DFT results

- K1 O6 Sc1 Ti2 (Pmm2): LAK ΔHf -3.30 eV per atom
- Zr2TiPdSi4 (Pm): PET-MAD-S 1.6 (machine-learned potential) ΔHf -0.66 eV per atom
- Hf1 Se8 Sn3 (P1): GGA-PBEsol ΔHf -0.44 eV per atom
- Bi1 Ga3 Se2 Te4 (R3m): optB88-vdW (remark: doubtful: it includes the strain energy of another functional's geometry) ΔHf -0.24 eV per atom
- Ga1 Li3 Pb1 Te4 (P4̄3m): PET-OMAD-S (machine-learned potential) ΔHf -0.47 eV per atom
- Bi2 Li1 Na1 Se4 (P4mm): GGA-PBEsol ΔHf -0.65 eV per atom
- ZrSnSe4 (P-3m1): r2SCAN+D3(BJ) ΔHf -1.01 eV per atom
- S4 Sn1 V1 (P2/m): GGA-PBE (remark: doubtful: it includes the strain energy of another functional's geometry) ΔHf -0.50 eV per atom